According to r²SCAN+rVV10, an inhibitor layer of tris(dimethylamino)(methyl)silane (bound by SiMe(NMe2)3 + H* → SiC5H15N2* + C2H7N) on amorphous Al2O3 with 7.2 OH per nm² (1.11 nm² cell) (remark: this method missed its lab check on layers' densities and losses; one patch of a glass that a learned potential made; the slab has a lower form) has a differential adsorption reaction energy per molecule, 0 → 0.9 molecules/nm² (negative = exothermic) of -1.54 eV.
According to rev-vdW-DF2, an ordered monolayer of the aminosilane C22H49NSi (O-H* + R-SiMe2(NMe2) → O-SiMe2R* + HNMe2, R = octadecyl) on hydroxylated α-quartz SiO$_{2}$(0001) (9.7 geminal silanols/nm²) (remark: not checked against measurements; a small difference, which magnifies errors) has an incremental reaction energy per added molecule (1.95 → 2.44 nm⁻², negative if exothermic) of -1.3 eV and an incremental reaction energy per added molecule (2.44 → 3.25 nm⁻², negative if exothermic) of -0.2 eV.
According to r²SCAN+rVV10, an inhibitor layer of pyridine (bound by pyridine → C5H4N* + ½ H2) on clean W(110) (in-plane cell area 1.48 nm²) (remark: this method missed its lab check on layers' densities and losses) has a differential adsorption reaction energy per molecule, 4 → 4.7 molecules/nm² (negative = exothermic) of -0.59 eV and a differential adsorption reaction energy per molecule, 4.7 → 5.4 molecules/nm² (negative = exothermic) of 0.14 eV.
At the rev-vdW-DF2 level, an ordered monolayer of the carboxylic acid C11H5F17O2 (R-COOH → RCOO* + H*, R = 1H,1H,2H,2H-perfluorodecyl, H* on a surface anion) on clean monoclinic HfO$_{2}$(-111) (remark: not checked against measurements; a small difference, which magnifies errors) shows an incremental reaction energy per added molecule (2.29 → 3.44 nm⁻², negative if exothermic) of -2.4 eV.
According to optB88-vdW on rev-vdW-DF2 geometries, an ordered monolayer of the sulfonic acid C12H26O3S (R-SO3H → RSO3* + ½ H2, R = dodecyl) on clean TiN(100) surface (remark: not checked against measurements; a small difference, which magnifies errors) has an incremental reaction energy per added molecule (3.20 → 3.74 nm⁻², negative if exothermic) of -3.5 eV and an incremental reaction energy per added molecule (3.74 → 4.48 nm⁻², negative if exothermic) of -4.6 eV.
According to RPBE//r²SCAN+rVV10, an inhibitor layer of pinacolborane (bound by HBpin → BC6H12O2* + ½ H2) on bare Cu(111) (1.48 nm² cell) (remark: r2SCAN+rVV10 missed its lab check on layers' densities and losses) has a differential adsorption reaction energy per molecule, 0 → 0.7 molecules/nm² (negative = exothermic) of 0.78 eV, a differential adsorption reaction energy per molecule, 0.7 → 1.3 molecules/nm² (negative = exothermic) of 0.88 eV, a differential adsorption reaction energy per molecule, 1.3 → 2 molecules/nm² (negative = exothermic) of 1.19 eV, a differential adsorption reaction energy per molecule, 2 → 2.7 molecules/nm² (negative = exothermic) of 1.75 eV and a differential adsorption reaction energy per molecule, 2.7 → 3.4 molecules/nm² (negative = exothermic) of 6.09 eV.
At the r²SCAN+rVV10 level, an inhibitor layer of methanesulfonic acid (bound by MeSO3H → CH3SO3* + ½ H2) on clean Ru(0001) (in-plane cell area 1.57 nm²) (remark: this method missed its lab check on layers' densities and losses) shows a differential adsorption reaction energy per molecule, 0 → 0.6 molecules/nm² (negative = exothermic) of -2.24 eV, a differential adsorption reaction energy per molecule, 0.6 → 1.3 molecules/nm² (negative = exothermic) of -2.25 eV, a differential adsorption reaction energy per molecule, 1.3 → 1.9 molecules/nm² (negative = exothermic) of -2.22 eV, a differential adsorption reaction energy per molecule, 1.9 → 2.5 molecules/nm² (negative = exothermic) of -2.22 eV, a differential adsorption reaction energy per molecule, 2.5 → 3.2 molecules/nm² (negative = exothermic) of -2.13 eV and a differential adsorption reaction energy per molecule, 3.2 → 3.8 molecules/nm² (negative = exothermic) of -2.16 eV.
At the rev-vdW-DF2 level, an ordered monolayer of the thiol C8H18S (R-SH → RS* + ½ H2, R = octyl) on clean Mo(110) (remark: not checked against measurements; a small difference, which magnifies errors) shows an incremental reaction energy per added molecule (3.58 → 4.09 nm⁻², negative if exothermic) of -2.7 eV and an incremental reaction energy per added molecule (4.09 → 4.77 nm⁻², negative if exothermic) of -2.9 eV.
At the BEEF-vdW on rev-vdW-DF2 geometries level, an ordered monolayer of the phosphonic acid C10H6F17O3P (R-PO(OH)2 → RPO3H* + H*, R = 1H,1H,2H,2H-perfluorodecyl, H* on a surface anion) on bare anatase TiO2(101) (remark: not checked against measurements; a small difference, which magnifies errors) shows an incremental reaction energy per added molecule (2.07 → 2.58 nm⁻², negative if exothermic) of -3.1 eV and an incremental reaction energy per added molecule (2.58 → 3.45 nm⁻², negative if exothermic) of -2.7 eV.